First-principles data

ordered Ga₀.₂₅In₀.₇₅Sb₀.₆₂₅P₀.₁₂₅As₀.₂₅ (space group Cm) by OFR2 (remark: doubtful: it includes the strain energy of another functional's geometry) => mixing energy relative to GaIn₃P₃As and GaIn₃Sb₃As in the Pm structure 14.96 meV/atom